{"formula": "thermal ALD of RuAl on Al-terminated RuAl(100) from Ru(acac)2(CO)2, then Al(CH3)2Cl, then H2", "case": "doses: 10 Pa for 2 s then 100 Pa for 10 s then 100 Pa for 10 s, with 5 s purges, acac: acetylacetonate", "xc": "a mean-field microkinetic model on r2SCAN+rVV10//rev-vdW-DF2 (worse than guessing on published processes)", "remark": "this model missed its lab check; the model has no sink for the precursor's carbon, so any that stays limits growth; saturation is unsure, as dense layers rebuild the surface; no growth of RuAl, with solid Al2O3 favoured; that may be false, as this functional puts deposition too far uphill", "net number of Al atoms deposited per unit area per cycle at 100 °C [atoms/nm²]": 0.00, "net number of Ru atoms deposited per unit area per cycle at 100 °C [atoms/nm²]": 0.00}
{"formula": "amorphous InGaZnO4 of low density (5.24 g/cm³)", "case": "In atom (bonded to 5 O; 3.97 Å from the defect) at an O vacancy holding one H (charge +1; as H on metal; the missing O was bonded to 2 Ga and 1 Zn; nearest metals Ga at 1.8 Å, Ga at 2.1 Å, Zn at 2.7 Å, In at 3.6 Å and In at 3.9 Å)", "xc": "LAK on r2SCAN geometries", "remark": "such values missed their lab check, which had only other elements; a learned potential made the glass", "quadrupole coupling constant C_Q of ¹¹⁵In [MHz]": -220}
{"formula": "O interstitial in an Pt(111)/amorphous SiO₂/Pt(111) stack", "case": "within the electrode, d = 3.9 Å from interface 1, 9.9×10¹³ cm^-2", "xc": "DFT-HSE06", "remark": "one site in one model; includes a wider rearrangement of the stack; run without spin; not checked against measurements", "defect formation energy at the electrode Fermi level, referenced to O₂ molecules [eV]": 0.68}
{"formula": "an isolated pair of neutral Li and Tl atoms", "case": "lowest electronic state found, head-on collision, by centre-of-mass energy", "xc": "scalar-relativistic LDA", "remark": "not checked against measurements; lacks spin-orbit coupling, which matters here", "distance of closest approach at 1 eV [angstrom]": 1.844, "distance of closest approach at 3 eV [angstrom]": 1.628, "distance of closest approach at 10 eV [angstrom]": 1.337, "distance of closest approach at 30 eV [angstrom]": 1.063, "distance of closest approach at 100 eV [angstrom]": 0.785}
{"formula": "Si₀.₅Ge₀.₅(100)-(2×1):Cl surface with one Cl bonded to each dimer atom", "case": "recoil ejection of GeCl from the surface, kick along the outward normal to the group GeCl as a whole, which has 2 Ge-Ge and 1 Ge-Si bonds to the surface and whose Ge lies 2.05 Å below the highest atom, 1.22 nm² cell at 0 K, one trajectory after a recoil of 7.011 eV", "xc": "r2SCAN molecular dynamics", "maximum displacement magnitude among slab atoms when the GeCl has just cleared the surface [angstrom]": 1.32}
{"formula": "gas-phase dissociative electron attachment e⁻ + TaCl(NMe2) → Ta(NMe2) + Cl⁻", "xc": "PBE0-D3(BJ)//ωB97X-D3(BJ)", "remark": "not checked against measurements; a ground state's spin is unsure", "0 K thermochemical limit for the reaction [eV]": 1.54}
{"formula": "Ge-substituted Hf₀.₅Zr₀.₅O₂ (monoclinic, P21/c) with a Ge cation fraction of 25%", "case": "fully relaxed, single Hf₁₂Zr₁₂Ge₈O₆₄ SQS", "xc": "r2SCAN+rVV10", "remark": "the monoclinic phase is strongly distorted", "effective coordination number of Ge": 5.4, "average bond distance of Ge to its bonded neighbors [angstrom]": 1.899, "effective coordination number of Hf": 6.1, "average bond distance of Hf to its bonded neighbors [angstrom]": 2.096, "effective coordination number of Zr": 6.0, "average bond distance of Zr to its bonded neighbors [angstrom]": 2.105}
{"formula": "antipolar orthorhombic (Pbca) HfO2 with Sr on 3.12% of the cation sites and compensating vacancies on 1.56% of the O sites", "case": "clamped to the polar phase's (111) plane at +1% biaxial strain, in its own lowest orientation, one quasi-random Hf31SrO63 cell", "xc": "DFT (LDA)", "remark": "not checked against measurements", "energy relative to the polar orthorhombic Pca2_1 film [meV per formula unit]": -11.8}
{"formula": "gas-phase reaction Al(N(CH3)2)2(Me-amd) → Al(N(CH3)2)2 + Me-amd", "case": "Me-amd: N,N'-dimethylacetamidinate", "xc": "a collision-limit estimate on CCSD(T)//PBE0-D3(BJ) with Lindemann falloff", "remark": "not checked against measurements; the program warned about an electronic state", "log k upper limit (base 10, k in s⁻¹) at 300 °C and 100 Pa N₂": -25.9}
{"formula": "an adlayer of dmap on Ni-terminated δ-Ni2Si(100) (axes b < a < c)", "case": "1.57 nm² cell, dmap: 1-dimethylamino-2-propoxide", "xc": "RPBE//rev-vdW-DF2", "remark": "not checked against measurements; a forced packing, past saturation", "integral formation energy per adsorbate at 3.8 nm⁻² coverage, vs. CH₄(g), H₂O(g), NH₃(g) and H₂(g) [eV]": 6.91}
{"formula": "surface reaction BO(ads) → B(ads) + O(ads) on Al/Rh-terminated RhAl(110)", "xc": "optB88-vdW//rev-vdW-DF2", "remark": "the same calculation in rev-vdW-DF2 missed its lab check", "forward activation barrier from the adsorbed reactant [eV]": 1.82}
{"formula": "otherwise H-terminated 4H-SiC(0001̄)", "case": "reaction SiHCl(g) → SiHCl* (addition to dangling bonds; the Si atom bridges the two sites) at two neighbouring top atoms (bare C and bare C), lateral cell area of 0.98 nm²", "xc": "RPBE//r2SCAN+rVV10", "remark": "not checked against measurements", "reaction energy relative to the separated reactants [eV]": -4.01}
{"formula": "amorphous In-Zn oxide (In:Zn = 1:2)", "case": "13 O atoms (those within 4 Å of the defect) at interstitial H (charge -1; as H on metal; nearest metals In at 1.9 Å, In at 1.9 Å, In at 3.1 Å, Zn at 3.1 Å and Zn at 3.2 Å)", "xc": "DFT-r2SCAN", "remark": "not checked against measurements; a learned potential made the glass; usually not the lowest form at this charge; without the cell's charged background, about 0.2 eV higher per unit of positive charge", "mean O 1s binding energy shift in the initial-state approximation, relative to the same atoms without the defect [eV]": -0.10}
{"formula": "the gas-phase reaction Al(CH3CH(CH2)CH3)2Cp → Al(CH3CH(CH2)CH3)(CH3)Cp + CH3CHCH2", "xc": "rev-vdW-DF2//PBE0-D3(BJ)", "remark": "the same calculation in ωB97M-V missed its lab check on main-group barriers; a bond opens before this saddle, over an unknown barrier", "ΔH‡ at 298 K for one step [kJ mol⁻¹]": 152.4}
{"formula": "O vacancy near the amorphous Hf₀.₅Zr₀.₅O₂/amorphous SiO₂ interface", "case": "layer: amorphous Hf₀.₅Zr₀.₅O₂, distance from interface 1: 0.3 Å, bonded atoms: 1 Si + 1 Zr", "xc": "HISS", "remark": "one site in one model; shallow levels aren't counted; a lower structure may be missing", "stable charge state at the a-Hf₀.₅Zr₀.₅O₂ VBM [e]": 2, "stable charge state with the Fermi level at the conduction band minimum of a-Hf₀.₅Zr₀.₅O₂ [e]": 0.00}
{"formula": "In-Ga-Zn oxide (amorphous, 3:1:2 metal atomic ratio)", "case": "Ga atom (bonded to 4 O; 2.97 Å from the defect) at interstitial H (charge +1; as a hydroxyl; nearest metals Zn at 2.5 Å, In at 2.7 Å, Ga at 2.8 Å, Ga at 3.0 Å and In at 3.1 Å)", "xc": "DFT-r2SCAN", "remark": "not checked against measurements; a learned potential made the glass; the structure isn't a minimum in HSE06; without the cell's charged background, about 0.2 eV higher per unit of positive charge; with the core hole its sign may differ", "initial-state Ga 1s binding energy relative to the average for gallium in the defect-free film [eV]": -0.26, "ΔE_B(Ga 1s, initial state) with respect to the same site in the defect-free cell [eV]": 0.05}
{"formula": "amorphous sp² network of BN", "case": "reaction B-N + NH3 → B-NH2 + H-N of one molecule with one B-N bond, lowest value found among bonds of this type", "xc": "rev-vdW-DF2 on r2SCAN+rVV10 geometries", "remark": "the same calculation in r2SCAN+rVV10 missed its lab check on reaction energies; the glass is a bond-switching model", "energy of reaction from the separated gas molecule and glass, negative when energetically favored [eV]": -2.63}
{"formula": "In-Ga-Zn oxide (amorphous, 2:2:1 metal atomic ratio)", "case": "Zn atom (bonded to 5 O; 2.50 Å from the defect) at interstitial H (charge +1; as a hydroxyl; nearest metals Ga at 2.3 Å, Ga at 2.3 Å, Zn at 2.4 Å, Zn at 2.5 Å and In at 2.6 Å)", "xc": "HSE06 on r2SCAN geometries", "remark": "such values missed their lab check; a learned potential made the glass; includes a lasting rearrangement of the glass", "C_Q(⁶⁷Zn) [MHz]": -22.9}
{"formula": "amorphous indium gallium oxide with an atomic In:Ga ratio of 1:5", "case": "Ga atom (neighbours O at 1.86, 1.86, 1.96, 2.01 and 2.02 Å; nearest metal Ga at 2.81 Å; 2.97 Å from the defect) at interstitial H (charge +1; as a hydroxyl; nearest metals Ga at 2.4 Å, Ga at 2.5 Å, In at 2.7 Å, Ga at 2.8 Å and Ga at 3.0 Å)", "xc": "r2SCAN ΔSCF", "remark": "not checked against measurements; a learned potential made the glass; without the cell's charged background, about 0.2 eV higher per unit of positive charge", "ΔE_B(Ga 2p) with respect to the pristine-film Ga average [eV]": -0.17}
{"formula": "a-SiO₂ (4.1 Si-CH₃/nm²)", "case": "etch step (*O)3Si(CH3) + H2O(g) → (*O)2Si(CH3)(OH) + *OH (H2O breaking the Si-O back bond), at the Si atom initially coordinated to three O at 1.62, 1.64 and 1.67 Å and one C at 1.85 Å, breaking the 1.62 Å bond, 1.45 nm² supercell", "xc": "HSE06-D3(BJ)//r2SCAN+rVV10 with a CCSD(T) cluster correction", "remark": "r2SCAN+rVV10 missed its lab check on barriers; may include the release of crowding strain; one patch of a glass that a learned potential made; one site of one small amorphous model", "forward barrier from the adsorbed state [eV]": 1.62, "E(TS) − E(separated reactants) [eV]": 1.29, "energy barrier for the reverse reaction [eV]": 0.92}
{"formula": "wz-AlN:Ga,Y with 12.5% Ga and 12.5% Y as percentages of all cation sites", "case": "fully relaxed, single Al₃₆Ga₆Y₆N₄₈ SQS", "xc": "DFT-r2SCAN", "basal-plane static dielectric constant at fixed strain": 9.11, "ε_∥(0) for E ∥ c at fixed strain": 10.90}
{"formula": "gas-phase abstraction Ru(cymene)(tmm) + H → Ru(cyclo[C(CH(CH3)2)CHCHC(CH2)CHCH])(tmm) + H2", "case": "cymene: p-cymene, tmm: trimethylenemethane", "xc": "ωB97X-D3(BJ)", "reaction entropy ΔS_r (298 K, 1 bar) [J/(mol K)]": 12.0, "ΣZPE(products) − ΣZPE(reactants) [kJ mol⁻¹]": -8.7}
{"formula": "gas-phase dissociative electron attachment e⁻ + SiMe2Br2 → SiMeBr2⁻ + CH3", "xc": "ωB97M-V//ωB97X-D3(BJ)", "remark": "not checked against measurements", "0 K thermochemical limit for the reaction [eV]": 1.48}
{"formula": "a-Al₂O₃ with a surface OH coverage of 7.2 per nm²", "case": "phenylphosphonic acid adsorbed, at a gas pressure of 10 Pa, in a 1.11 nm² simulation cell", "xc": "transition-state theory on HSE06-D3(BJ)//r2SCAN+rVV10", "remark": "not checked against measurements; includes a surface proton's move; one patch of a glass that a learned potential made; the slab has a lower form", "common logarithm of the fraction of sites occupied by the intact molecule at equilibrium at 250 °C, disregarding reactions": 0.0}